First-principles data

crystal  space group  case  method  DOS near EF (about ±0.4 eV) [states/eV per atom]
SnCu₃  #194  Au atom occupying a Sn lattice site (AuSn), dopant: Au, 25%  PBEsol  0.291
HfTi4MoN6  C2/m  -  r²SCAN  0.397
GaNb₅Sb₂  #15  Cd atom occupying a Ga lattice site (CdGa), 1/4 substitution  SG4  0.581
WTa₂Zr₂C₅  #12  Ti atom occupying a Zr lattice site (TiZr), 1/6 substitution  r²SCAN+D3(BJ)  0.271